According to optB88-vdW, zincblende indium(III) nitride (-2.4% uniaxial strain along [111]) has a theoretical band gap of 0.00 eV. In the lab, unstrained InN (zincblende, F-43m) shows a band gap of 0.61 eV (direct). At the r²SCANh level, aluminium monoxide (AlO) (space group Immm, No. 71) shows a theoretical band gap of 2.79 eV. At the AM05 level, V5Mo2 (space group I4/mmm, No. 139) shows a theoretical band gap of 0.00 eV. At the DFT (PBEsol) level, CaMg2Pt2 (space group I4/mmm, No. 139) shows a theoretical band gap of 0.00 eV. According to HSE06 hybrid DFT, Mg2CdTe3 (space group Cmc21) has a theoretical band gap of 2.72 eV. At the HSE06 hybrid DFT level, Cd4S3Se (space group Cm) shows a theoretical band gap of 1.94 eV. According to LC-ωPBE, BaCaOS (space group P63mc, No. 186) has a theoretical band gap of 9.50 eV. According to HSE06 hybrid DFT, Zr3AuN (space group Pm-3m, No. 221) has a theoretical band gap of 0.00 eV.